DFT results

crystal	case	method	remark	result
non-crystalline Ta₃N₅	reaction Ta-N + NH3 → Ta-NH2 + H-N of one molecule with one Ta-N bond, breaking one 2.2 Å bond picked so that both TS and product lie low in energy, where the target Ta has 6 bonds to N and the outgoing N has 3 to Ta, the breaking one meeting the others at 94° and 172°	PBE0-D3(BJ) on r²SCAN+rVV10 geometries	a learned potential made the glass	calculated gap of the cell at Γ (before the molecule comes) 2.97 eV; calculated gap of the cell at Γ (with the molecule beside it, before it reacts) 3.02 eV
hydrogenated amorphous SiC with 42 atomic percent hydrogen (simulated as Si₄₀C₄₄H₆₀)	reaction Si-H + HBr → Si-Br + H2 of one molecule with one Si-H bond, single site chosen for low TS energy, bond length: 1.5 Å, attacked Si coordination: 1 H + 3 C, leaving H coordination: 1 Si	r²SCAN+rVV10	the glass is a bond-switching model	calculated gap of the cell at Γ (before the molecule comes) 2.92 eV; calculated gap of the cell at Γ (with the molecule beside it, before it reacts) 2.92 eV; calculated gap of the cell at Γ (at the transition state) 2.16 eV; calculated gap of the cell at Γ (in the product) 2.89 eV
amorphous sp²-bonded BN	reaction B-N + HBr → B-Br + H-N of one molecule with one B-N bond, at one 1.48 Å bond picked as typical, with the attacked B bonded to 3 N, and the leaving N to 3 B at angles of 105° and 108° to the bond	PBE0-D3(BJ) on r²SCAN+rVV10 geometries	the glass is a bond-switching model; the highest of 3 saddles	calculated gap of the cell at Γ (at the transition state) 4.33 eV
non-crystalline InGaZnO₄	reaction Zn-O + HBr → Zn-Br + H-O of one molecule with one Zn-O bond, one scissile bond of 1.92 Å picked for a low-energy TS, attacked Zn centre bearing 4 O, departing O bearing 2 Ga and 1 Zn at 122° and 123° to the scissile bond	PBE0-D3(BJ) on r²SCAN+rVV10 geometries	a learned potential made the glass	calculated gap of the cell at Γ (before the molecule comes) 3.34 eV
amorphous Si₃₀B₈O₇₂ (borosilicate glass, 4 B : 15 Si)	reaction Si-O + NH3 → Si-NH2 + H-O of one molecule with one Si-O bond, attack at Si in 4-fold O coordination, leaving O attached to 1 B and 1 Si with a bond angle of 126°, at one 1.62 Å bond selected for a low-energy TS	r²SCAN+rVV10	the glass is a bond-switching model; the highest of 2 saddles; a higher saddle may lie on the way	calculated gap of the cell at Γ (at the transition state) 5.68 eV
amorphous GeS2	reaction S-S + CH3OH → S-OCH3 + H-S of one molecule with one S-S bond, at one 2.06 Å bond picked for a low transition state, with the attacked S bonded to 1 S and 1 Ge, and the leaving S to 1 S and 1 Ge at an angle of 93° to the bond	r²SCAN+rVV10	a learned potential made the glass	calculated gap of the cell at Γ (before the molecule comes) 1.73 eV; calculated gap of the cell at Γ (with the molecule beside it, before it reacts) 1.74 eV; calculated gap of the cell at Γ (in the product) 1.79 eV
non-crystalline Y₂O₃	reaction Y-O + HBr → Y-Br + H-O of one molecule with one Y-O bond, one typical site: 2.45 Å bond, attacked Y with 7 O neighbors, leaving O with 4 Y neighbors, angles to the bond 88°, 91° and 141°	PBE0-D3(BJ) on r²SCAN+rVV10 geometries	a learned potential made the glass; the molecule falls apart with no barrier; the attacked bond doesn't fully break	calculated gap of the cell at Γ (in the product) 5.82 eV
amorphous SiBCN network in which 8% of the atoms are hydrogen (simulation cell Si₂₈B₂₄N₅₄C₈H₁₀)	reaction B-C + HBr → B-Br + H-C of one molecule with one B-C bond, one reaction site chosen for its low-lying saddle point, scissile bond 1.63 Å, target B with a first shell of 2 N and 1 C, leaving C with 3 B and 1 Si at 99°, 117° and 120° to the scissile bond	PBE0-D3(BJ) on r²SCAN+rVV10 geometries	the glass is a bond-switching model; this glass's gap and easiest reactions may be those of defects; the molecule splits at another bond first	calculated gap of the cell at Γ (in the product) 4.46 eV
amorphous HfAl2O5	reaction Hf-O + HCl → Hf-Cl + H-O of one molecule with one Hf-O bond, at one 3.89 Å bond picked for a low transition state and for a low product, with the attacked Hf bonded to 6 O, and the leaving O to 1 Al and 2 Hf at angles of 64°, 67° and 134° to the bond	PBE0-D3(BJ) on r²SCAN+rVV10 geometries	a learned potential made the glass; the molecule falls apart with no barrier; the attacked bond doesn't fully break	calculated gap of the cell at Γ (in the product) 6.48 eV
amorphous GeSe	reaction Ge-Se + H2 → Ge-H + H-Se of one molecule with one Ge-Se bond, at one 2.4 Å bond picked as typical, with the attacked Ge bonded to 2 Se and 2 Ge, and the leaving Se to 2 Ge at an angle of 96° to the bond	PBE0-D3(BJ) on r²SCAN+rVV10 geometries	a learned potential made the glass	calculated gap of the cell at Γ (before the molecule comes) 1.97 eV; calculated gap of the cell at Γ (with the molecule beside it, before it reacts) 1.97 eV; calculated gap of the cell at Γ (at the transition state) 1.80 eV; calculated gap of the cell at Γ (in the product) 1.99 eV
amorphous Hf2Si2O5N2	reaction Hf-N + H2 → Hf-H + H-N of one molecule with one Hf-N bond, at one 2.22 Å bond picked as typical, with the attacked Hf bonded to 3 O and 4 N, and the leaving N to 4 Hf at angles of 94°, 112° and 113° to the bond	PBE0-D3(BJ) on r²SCAN+rVV10 geometries	a learned potential made the glass	calculated gap of the cell at Γ (before the molecule comes) 4.85 eV; calculated gap of the cell at Γ (with the molecule beside it, before it reacts) 4.85 eV
a-C:H with a hydrogen content of 36 at.% (simulation cell C₉₆H₅₄)	reaction C-C + HBr → C-Br + H-C of one molecule with one C-C bond, one 1.57 Å bond taken as representative, with the attacked C bonded to 1 H and 3 C and the leaving C bonded to 4 C at angles of 98°, 104° and 121° to the bond	PBE0-D3(BJ) on r²SCAN+rVV10 geometries	the glass is a bond-switching model; the product is barely a minimum	calculated gap of the cell at Γ (in the product) 3.52 eV
amorphous WO3	reaction W-O + NH3 → W-NH2 + H-O of one molecule with one W-O bond, at one 1.94 Å bond picked for a low transition state, with the attacked W bonded to 5 O, and the leaving O to 2 W at an angle of 105° to the bond	PBE0-D3(BJ) on r²SCAN+rVV10 geometries	a learned potential made the glass; its cells are open ones, with large voids	calculated gap of the cell at Γ (before the molecule comes) 4.40 eV; calculated gap of the cell at Γ (with the molecule beside it, before it reacts) 4.42 eV; calculated gap of the cell at Γ (at the transition state) 4.41 eV; calculated gap of the cell at Γ (in the product) 4.29 eV
non-crystalline SrTiO₃	reaction Ti-O + NH3 → Ti-NH2 + H-O of one molecule with one Ti-O bond, one representative 1.78 Å bond forming angles of 99°, 108° and 133° at O, with 4 O ligands on the attacked Ti and 1 Ti and 3 Sr on the leaving O	r²SCAN+rVV10	a learned potential made the glass; the attacked bond doesn't fully break	calculated gap of the cell at Γ (at the transition state) 3.02 eV; calculated gap of the cell at Γ (in the product) 3.04 eV
non-crystalline As₂Se₃	reaction As-As + HF → As-F + H-As of one molecule with one As-As bond, at one 2.57 Å bond picked for a low product, with the attacked As bonded to 2 Se and 1 As, and the leaving As to 2 Se and 1 As at angles of 97° and 98° to the bond	PBE0-D3(BJ) on r²SCAN+rVV10 geometries	a learned potential made the glass	calculated gap of the cell at Γ (before the molecule comes) 2.62 eV; calculated gap of the cell at Γ (with the molecule beside it, before it reacts) 2.62 eV; calculated gap of the cell at Γ (in the product) 2.63 eV
non-crystalline ZrSiO₄	reaction Si-O + H2 → Si-H + H-O of one molecule with one Si-O bond, at a representative 1.67 Å Si–O bond, with the attacked Si coordinated by 4 O, and the leaving O by 1 Si and 2 Zr at 126° and 129° to that bond	PBE0-D3(BJ) on r²SCAN+rVV10 geometries	a learned potential made the glass	calculated gap of the cell at Γ (before the molecule comes) 6.26 eV; calculated gap of the cell at Γ (with the molecule beside it, before it reacts) 6.31 eV; calculated gap of the cell at Γ (at the transition state) 6.14 eV; calculated gap of the cell at Γ (in the product) 6.10 eV